| formula | case | theory | molybdenum–hydrogen bond length [angstrom] | length of the shortest molybdenum–molybdenum bond [angstrom] | longest Mo–Mo bond [angstrom] | Mo–C bond length to the adsorbate [angstrom] |
|---|---|---|---|---|---|---|
| pristine molybdenum (110) substrate | surface Mo atom (bonded to H and 10 Mo, and to C of the adsorbate; level with the adsorbate-free surface's top heavy atom) beside intact adsorbed MeCHO, coverage 0.89 per nm² | r²SCAN+rVV10 | 1.98 | 2.64 | 3.25 | 2.32 |